First-principles data

According to r2SCAN+rVV10, Hf3VN (space group Pm-3m) (on the lattice of Hf3TaN) has a net magnetization of 0.00 μ_B/atom. According to optB86b-vdW, Au2W (space group No. 191) has a volume per atom of 16.7 Å³ per atom. According to r2SCAN, ZnPd3Dy2Si4 (space group No. 115) has a ΔHf of -0.80 eV/atom. At the SOGGA level, HfAuF6 (space group Fm-3m) shows a volume per atom of 18.8 Å³ per atom. At the r2SCAN+D3(BJ) level, α-oxygen (O) shows a theoretical bandgap energy of 2.37 eV. At the HSE06+D3 level, C7H7BrN2S (space group No. 2) shows a theoretical bandgap energy of 4.42 eV. According to LDA, Ti5Ru3 (space group P4/mmm) has an average DOS within approximately ±0.2 eV of the Fermi level of 0.725 states/eV per atom. At the rev-vdW-DF2 level, As4Te3S3 (space group Cm) (+1.2% biaxial strain in the (001) plane) shows an electron effective mass of 0.22 mₑ. At the SOGGA level, Sr3Cu2Zn2Sb4 (space group P-3m1) shows a volume per atom of 25.5 Å³ per atom. According to r2SCANh, MgSb4O8 (space group P-1) has a theoretical min. direct gap of 2.977 eV and a 50th-percentile optical transition energy of 6.677 eV. At the r2SCAN level, ZnCu2GeTe3Se (space group No. 1) (42% unlike-species pairs, P1 ordering) shows a mass per unit volume of 5.845 g/cm³, a mean NN distance of 2.491 Å, an a of 7.213 Å, a lattice constant b of 7.233 Å and a length of lattice vector c of 8.378 Å. At the HSE06 level, NiCo2Mo3 (space group No. 187) shows an average DOS within approximately ±0.2 eV of the Fermi level of 0.579 states/eV per atom, a spin polarization near the Fermi level of 12.40 % and a maximum local spin moment of 1.943 Bohr magnetons.